With r2SCAN, we obtain for Cs substituting for Rb in Rb2PtH6 (Fm-3m) (1 in 16) a length of lattice vector a of 8.532 Å, a mean dopant–neighbour distance over the 12 closest atoms of 3.121 Å and a relative change in volume per atom of 1.258 %.

Calculations on the (001) surface of Ta2Pd4Au3 (C2/m) (16.3 Å film) with r2SCAN yield a surface energy σ of 1.67 J/m^2.

With r2SCAN+SOC, we obtain for substitutional Sb on the Pt site (SbPt) in Pt2SnTiSe8 (P-1) (1/4 substitution) (remark: doubtful: it includes the strain energy of another functional's geometry) a substitution energy E_sub of 0.69 eV.

Calculations on a neutral missing Co atom (VCo) in Al4Cu2Co (R-3m) (28 atoms/cell) with PBEsol+DMFT yield a maximum long-time d-shell magnetic moment in the paramagnetic phase of 0.389 μB and a largest equal-time local magnetic moment of any d shell of 1.370 μB.